{"compound": "K2MgGeSe4", "system": "thin film exposing the (100) face, slab thickness of about 12 Å, indexed in the ordered cell, Se atoms nearest the surface replaced with Te", "method": "HSEsol", "electron affinity [eV]": 3.80}
{"compound": "MgAl2Se4", "system": "indium on the aluminum site in a sheet, sublattice concentration 1/8", "method": "HSE06", "electron affinity [eV]": 3.53}
{"compound": "ordered Mg2Si0.25Sn0.75", "system": "thin film exposing the (111) face, around 12 angstroms thick, outermost magnesium swapped out for cadmium", "method": "HSE06", "electron affinity [eV]": 3.65}
{"compound": "BeZnSe2", "space_group": "Pmc21", "system": "(010) facet, 6.6 Å slab", "method": "TASK", "electron affinity [eV]": 2.02}
{"compound": "Cs3Rb2I5", "space_group": "C2/m", "system": "(100) surface, 15.3 Å film", "method": "mBEEF", "electron affinity [eV]": 1.81}
{"compound": "Y2Se2Te", "space_group": "Immm", "system": "(100) facet, 8.4 Å slab", "method": "HSE06", "electron affinity [eV]": 3.16}
{"compound": "ordered Bi2Se0.5Te2.5", "space_group": "C2/m", "system": "(010) facet, 8.7 Å slab", "method": "HSE06", "electron affinity [eV]": 4.68}
{"compound": "ordered Ga0.2Al0.8As0.4Sb0.6", "space_group": "Cm", "system": "(010) facet, 8.4 Å slab", "method": "HSE06", "electron affinity [eV]": 3.94}
{"compound": "KIn2ClBr2", "space_group": "I4/mmm", "system": "(110) surface, 12.9 Å film", "method": "PBEsol", "electron affinity [eV]": 2.61}
{"compound": "SrHN", "space_group": "Pnma", "system": "(010) surface, 9.7 Å film", "method": "r2SCAN", "electron affinity [eV]": 1.45}
{"compound": "KCrOsO6", "space_group": "P312", "system": "(11-20) facet, 10.2 Å slab", "method": "PBEsol", "remark": "not the ground state", "electron affinity [eV]": 5.48}
{"compound": "ordered Ga0.6Al0.4P", "space_group": "C2", "system": "(100) facet, 12.9 Å slab", "method": "PBEsol", "electron affinity [eV]": 3.94}
{"compound": "ordered Sc0.5In0.25Al0.25N", "space_group": "P4/mmm", "system": "(110) facet, 6.7 Å slab", "method": "HSE12", "electron affinity [eV]": 2.90}
{"compound": "Bi2S2Te", "space_group": "R-3m", "system": "two-dimensional crystal, 2-layer slab", "method": "HISS+SOC", "electron affinity [eV]": 5.81}
{"compound": "ordered Rb0.8K0.2F", "space_group": "I4/m", "system": "(100) facet, 8.8 Å slab", "method": "HSE06", "electron affinity [eV]": 0.58}
{"compound": "copper molybdate-III", "system": "(100) facet, 4.6 Å slab", "method": "PBEsol", "remark": "not the ground state", "electron affinity [eV]": 4.76}
{"compound": "α-cristobalite GeO2", "space_group": "P41212", "system": "(001) surface, 5.4 Å film", "method": "HSE06", "electron affinity [eV]": 5.28}
{"compound": "ordered Cd0.5Hg0.5Se0.5Te0.5", "space_group": "R3m", "system": "(11-20) facet, 8.9 Å slab", "method": "HSE06", "electron affinity [eV]": 4.20}
{"compound": "InGa5TeSe5", "system": "neutral antisite indium on the gallium sublattice (site 1 of 5) in a sheet, 36-atom supercell", "method": "r2SCAN+rVV10", "remark": "doubtful", "electron affinity [eV]": 3.77}
{"compound": "silver thioarsenate", "space_group": "Pmn21", "system": "(100) facet, 15.5 Å slab", "method": "HISS", "electron affinity [eV]": 4.07}
{"compound": "BC8 silicon", "system": "(110) facet, slab thickness 4.7 Å, H-passivated", "method": "r2SCAN", "electron affinity [eV]": 2.87}
{"compound": "LaCoN3", "space_group": "P-1", "system": "(100) surface, 16.2 Å film", "method": "HSE06", "electron affinity [eV]": 1.90}
{"compound": "SiSb2Te4", "space_group": "R-3m", "system": "two-dimensional crystal, 1L", "method": "r2SCAN+rVV10", "electron affinity [eV]": 4.14}
{"compound": "InGa5Se5S", "space_group": "Cm", "system": "sheet, 1 layer", "method": "LDA", "remark": "doubtful", "electron affinity [eV]": 4.09}